Simulation summary

When an oxygen–titanium divacancy (VO–VTi) in tetragonal strontium titanium oxide in No. 140 (charge -1, spin 1/2, on the O site with 4 Sr and 2 Ti at a mean 2.49 Å, about C1 symmetry, nucleus: Sr with 11 O at 2.51 to 2.84 Å, 2.51 Å from the atom with the most spin) is calculated with HSE06 (remark: this charge is never the stable one; some of the distortion may be the host's own; the isotropic part lacks core polarization), the isotropic ⁸⁷Sr hyperfine coupling constant is 2.69 MHz and the axial part (A∥ − A$_{iso}$)/2 of the ⁸⁷Sr hyperfine interaction is -0.20 MHz.